Task: estimate the HSE06 on r2SCAN geometries result for a Zn atom (bonded to 4 O and 1 H; to 4 O without the defect; 1.91 Å from the defect) at an O vacancy holding two H (charge 0; as two H on metals; the missing O was bonded to 2 In and 1 Zn; nearest metals Zn at 1.9 Å, In at 2.0 Å, In at 2.1 Å, In at 3.1 Å and In at 3.4 Å) in amorphous In-Zn oxide (In:Zn = 1:1) (remark: such values missed their lab check; a learned potential made the glass; includes a lasting rearrangement of the glass).
Answer: quadrupole coupling C_Q of ⁶⁷Zn -14.7 MHz

Task: estimate the rev-vdW-DF2 result for the reaction ZrI2* → ZrI* + I* on Si-terminated ZrSi2(021) (axes c < a < b) (remark: this method missed its lab check).
Answer: activation barrier from the adsorbed reactant 0.60 eV

Q: What does r2SCAN+rVV10 give for gadolinium-doped HfO2 in the polar Pca2_1 phase, Gd on 6.25% of cation sites with compensating V_O on 1.56% of O sites ((111) film at -1% biaxial strain, one quasi-random Hf30Gd2O63 cell)?
A: The density is 10.434 g/cm³ and the effective polar phonon frequency is 311 cm-1.

Q: What does optB88-vdW//rev-vdW-DF2 give for the reaction cyclo[CH2CH2CH2CH2CH2]* → cyclo[CH2CH2CH2CH2CH]* + H* on Al-terminated RuAl(100) (remark: not checked against measurements)?
A: The reaction energy (each species adsorbed separately) is -0.05 eV.

Q: What does HSE give for a P–H defect pair (P_N–H_i) in wurtzite GaN (charge 0, spin 1/2, about Cs symmetry, nucleus: H with 1 P at 1.69 Å, part of the defect and with the most spin) (remark: this charge is never the stable one)?
A: The principal ¹H hyperfine value (smallest in size) is 696 MHz, the principal ¹H hyperfine value (middle in size) is 699 MHz and the principal ¹H hyperfine value (largest in size) is 703 MHz.

Task: estimate the PBEsol (partly with r2SCAN force constants) + T-matrix and Boltzmann transport result for a substitutional Mo impurity at the B site in cubic BP (charge -1, no free-carrier scattering) (remark: the same calculation in r2SCAN missed its lab check on dopants that give free carriers; from a small supercell, whose images affect the defect strongly).
Answer: lattice thermal conductivity at 300 K (1e17 defects/cm³) 488 W/(m K), lattice thermal conductivity at 300 K (1e18 defects/cm³) 446 W/(m K), lattice thermal conductivity at 300 K (1e19 defects/cm³) 316 W/(m K), lattice thermal conductivity at 300 K (1e20 defects/cm³) 135 W/(m K) and lattice thermal conductivity at 300 K (1e21 defects/cm³) 41.3 W/(m K)

Q: What does ωB97M-V/SMD//B3LYP-D4 give for the intermediate in the aqueous cleavage of the Si-O bond of Si(C2H5)(OH)2-OSiH3 (a cluster model of a low-k film or a silane's monolayer) by water (helped by H3PO4) (3 further explicit waters, etchant at 1 mol/L, associative path; at this point: adduct)?
A: The Si-O Wiberg bond order (bond to the leaving group) is 0.57, the intrinsic atomic orbital charge on the central Si is 1.76 e and the intrinsic atomic orbital charge on the leaving O is -1.01 e.

Q: What does r2SCAN ΔSCF on r2SCAN+rVV10 geometries give for an N atom (in C5H5N; bonded to 2 C, and to Si of the surface) of reacted pyridine (inserted into a surface Si-Si bond) on F–Si(100)(2×1) with one Si–F bond per dimer atom (coverage 0.85 per nm²) (remark: other products may be lower)?
A: The core-level N 1s binding energy (from the vacuum level of the adsorbate-free surface, calibrated to one measured line) is 404.72 eV.

Q: What does r2SCAN on HSE06 geometries give for a substitutional Ni impurity at the Si site in 4H-SiC (4H polytype, charge 0, spin 1, on the hexagonal site of Si, about Cs symmetry, nucleus: C with 4 Si at 1.88 to 1.89 Å, 4.75 Å from the atom with the most spin)?
A: The net spin on the atom (in its Voronoi cell) is 0.023 electrons.

Q: What does ωB97X-D3(BJ) give for gaseous InBr3(SMe2)⁻ (doublet, anion of: tribromo(dimethyl sulfide)indium)?
A: The shortest In-Br distance (center to ligand) is 2.657 Å, the longest In-Br distance (center to ligand) is 2.669 Å, the In-S distance is 2.757 Å, the smallest Br-In-Br angle is 115 degrees, the largest Br-In-Br angle is 125 degrees and the smallest Br-In-S angle is 81 degrees.

Q: What does ωB97M-V/SMD//B3LYP-D4 give for the transition state in the aqueous cleavage of the Zr-O bond of Zr(OH)3-OZr(OH)3 (a cluster model of ZrO2) by water (3 further explicit waters, in pure water, hydrolysis; at this point: Zr-O breaks)?
A: The Zr-O Wiberg bond order (bond to the leaving group) is 0.06, the intrinsic atomic orbital charge on the central Zr is 1.78 e and the intrinsic atomic orbital charge on the leaving O is -0.86 e.

Task: estimate the transition-state theory on r2SCAN-D4//PBE0-D3(BJ) result for the gas-phase reaction MnCp2 + H2O → MnCp(OH) + CpH (remark: not checked against measurements; the saddle lies below the separated products; a ground state's spin is unsure; the barrier from the reactants' complex may be much higher).
Answer: log10 of the rate per molecule in s⁻¹ under 100 Pa of the co-reactant (200 °C) 0.4, log10 of the rate per molecule in s⁻¹ under 100 Pa of the co-reactant (300 °C) 0.8 and log10 of the rate per molecule in s⁻¹ under 100 Pa of the co-reactant (400 °C) 1.0

Task: estimate the r²SCAN result for an O atom (bonded to 1 In, 1 Ga and 2 Zn; 3.61 Å from the defect) at an O vacancy holding one H (charge +1; as H on metal; the missing O was bonded to 1 In, 1 Ga and 2 Zn; nearest metals Zn at 1.7 Å, Zn at 1.8 Å, Ga at 2.1 Å, In at 3.0 Å and Zn at 3.2 Å) in a-InGaZnO4 model prepared by cooling at 3 K/ps (remark: such values missed their lab check; a learned potential made the glass; includes a lasting rearrangement of the glass).
Answer: quadrupole coupling C_Q of ¹⁷O -4.12 MHz and field-gradient asymmetry η 0.49

Task: estimate the rev-vdW-DF2 result for SiH(CH3)2 on Mo(110) (remark: this method missed its lab check).
Answer: formation energy (against CH4(g), SiH4(g) and H2(g)) -1.25 eV

Q: What does HSE06-D3//r2SCAN+rVV10 give for AlMe2(OiPr) adsorbed on hydroxylated α-Al2O3(0001), with 15.3 bridging OH per nm² (coverage 0.73 per nm², intact) (remark: not checked against measurements; counts from the monomer, though the vapour can be largely dimers)?
A: The adsorption energy (negative if bound) is -2.35 eV.

Q: What does r²SCAN give for the I2 stacking fault on (0001) in a random wurtzite Ga0.917Sc0.083N alloy (without segregation) (remark: this method missed its lab check)?
A: The fault energy is 91.2 mJ/m².

Task: estimate the ωB97M-V/C-PCM//B3LYP-D4 result for the aqueous cleavage of the Sn-O bond of Sn(OH)3-OZn(OH)(H2O)2 (a cluster model of an oxide of In, Ga, Zn or Sn, such as IGZO or ITO) by F⁻ (3 further explicit waters, etchant at 1 mol/L, a path on which the metal first binds the new group) (remark: this method missed its lab check; the metal has fewer neighbors than in many solids, so may react far more easily than its film; the metal may hold too few waters; ωB97M-V's barriers on metals are below measured ones; forms with a further bridge, which can be much lower, were left out).
Answer: Gibbs energy barrier at 25 °C (largest rise from the reactants or any minimum reached first) 51.6 kJ/mol and log10 of the Eyring rate per bond in s⁻¹ (25 °C, 1 mol/L of etchant) 3.8

Task: estimate the HSE06-D3(BJ)//r2SCAN+rVV10 result for the reaction N-H* + HfCl4 → N-HfCl3* + HCl at a full inhibitor layer of CF3COOH (bound by CF3COOH + NH2* → C2O2F3* + NH3; 3.4 per nm²), less one molecule per cell, on amorphous Si3N4 with 4.3 NH2 and 4.3 NH per nm² (1.16 nm² cell) (remark: not checked against measurements; its edge-sharing tetrahedra may be unusually reactive; one patch of a glass that a learned potential made; the slab has a lower form).
Answer: transition-state energy (relative to the separated reactants) -0.10 eV, activation barrier (from the adsorbed state) 0.96 eV, shift of the transition-state energy by the inhibitor (inhibited less uninhibited surface, each at its best site) 1.40 eV, reaction energy (from the separated reactants to the adsorbed products) -0.37 eV and reaction energy (from the separated reactants to the separated products) -0.06 eV

Task: estimate the HSE06 (relaxed in HSE06) result for F on O's site in amorphous Ga-Zn oxide (Ga:Zn = 5:1) (at an O site originally bonded to Ga at 1.83 Å, Ga at 1.84 Å, Ga at 1.92 Å, Fermi level at the conduction band minimum, against ½F2 and ½O2) (remark: a learned potential made the glass; not checked against measurements; one site in one model).
Answer: formation energy (charge +1) 1.04 eV

Task: estimate the B2GP-PLYP-D3(BJ)//ωB97X-D3(BJ) result for the gas-phase dissociative ionization e⁻ + Ti(MeCp)I3 → Ti(MeCp)I2⁺ + I + 2 e⁻ (remark: not checked against measurements).
Answer: thermochemical threshold energy at 0 K 9.75 eV

Q: What does r²SCAN give for amorphous In-Ga-Zn-O (In:Ga:Zn = 2:1:2) (remark: a learned potential made the glass)?
A: The share of Zn atoms with coordination number 3 is 1 %, the share of Zn atoms with coordination number 4 is 78 %, the share of Zn atoms with coordination number 5 is 20 % and the share of Zn atoms with coordination number 6 is 1 %.

Task: estimate the HSE06 + Boltzmann transport with a constant mean free path result for intermetallic LaRh [Cmcm] (r2SCAN structure, axes a < c < b) (remark: not checked against measurements).
Answer: transverse orbital magnetoresistance Δρ/ρ (averaged over three axes, with field times mean free path at 100 T nm) 2.2 %, transverse orbital magnetoresistance Δρ/ρ (averaged over three axes, with field times mean free path at 1000 T nm) 72 %, longitudinal orbital magnetoresistance Δρ/ρ (averaged over three axes, with field times mean free path at 100 T nm) 1.0 % and longitudinal orbital magnetoresistance Δρ/ρ (averaged over three axes, with field times mean free path at 1000 T nm) 27 %

Task: estimate the ωB97M-V/SMD//B3LYP-D4 result for the first transition state in the aqueous cleavage of the Si-F bond of Si(OSiH3)2(OH)-F (a cluster model of fluorinated SiO2) by water (helped by HF) (3 further explicit waters, etchant at 1 mol/L, associative path; at this point: Si-O forms).
Answer: Si-F Wiberg bond order (bond to the leaving group) 0.57, intrinsic atomic orbital charge on the central Si 1.97 e, intrinsic atomic orbital charge on the leaving F -0.61 e and Si-O Wiberg bond order (forming bond) 0.20

Q: What does r2SCAN-D4//PBE0-D3(BJ) give for the gas-phase reaction Ti(CH2SiMe3)(NMe2)3 → Ti(NMe2)3 + CH2SiMe3?
A: The bond dissociation enthalpy at 298 K is 275.2 kJ/mol.